DFT results

With DFT-HSE06, we obtain for selenium substituting for carbon ($\mathrm{Se_{C}}$) in 4H-carborundum (most stable configuration of each charge state) (remark: not checked against measurements) a lowest eigenvalue of the elastic dipole tensor in charge state +1, with the Fermi level at the VBM (positive for lattice expansion) of 16.4 eV, a middle principal elastic dipole moment at charge +1, Fermi level at VBM (sign convention: positive expands the crystal) of 21.2 eV and a highest principal component of the elastic dipole tensor, P$_{max}$ (charge state +1, Fermi level at the valence band maximum, positive for expansion of the host) of 22.5 eV.
With HSEsol, we obtain for Zn on Ga's site in β-Ga2O3 (C2/m) (in its lowest form at each charge) (remark: not checked against measurements) a lowest eigenvalue of the elastic dipole tensor in charge state -1, with the Fermi level at the VBM (positive for lattice expansion) of 4.1 eV, a middle principal elastic dipole moment at charge -1, Fermi level at VBM (sign convention: positive expands the crystal) of 4.3 eV and a highest principal component of the elastic dipole tensor, P$_{max}$ (charge state -1, Fermi level at the valence band maximum, positive for expansion of the host) of 5.1 eV.
Calculations on the carbon-hydrogen pair ($\mathrm{C_{Si}}$–$\mathrm{H_{i}}$) in beta-trisilicon tetranitride (most stable configuration of each charge state) with DFT-HSE06 (remark: not checked against measurements) yield a lowest eigenvalue of the elastic dipole tensor in charge state +1, with the Fermi level at the VBM (positive for lattice expansion) of -16.9 eV, a middle principal elastic dipole moment at charge +1, Fermi level at VBM (sign convention: positive expands the crystal) of -6.5 eV and a highest principal component of the elastic dipole tensor, P$_{max}$ (charge state +1, Fermi level at the valence band maximum, positive for expansion of the host) of 7.6 eV.
With DD-r²SCAN, we obtain for tungsten substituting for aluminum ($\mathrm{W_{Al}}$) in sapphire (aluminium oxide) (most stable configuration of each charge state) (remark: the supercell may bias an open shell's anisotropy; not checked against measurements) a lowest eigenvalue of the elastic dipole tensor in charge state +1, with the Fermi level at the VBM (positive for lattice expansion) of 11.7 eV, a middle principal elastic dipole moment at charge +1, Fermi level at VBM (sign convention: positive expands the crystal) of 13.2 eV and a highest principal component of the elastic dipole tensor, P$_{max}$ (charge state +1, Fermi level at the valence band maximum, positive for expansion of the host) of 20.1 eV.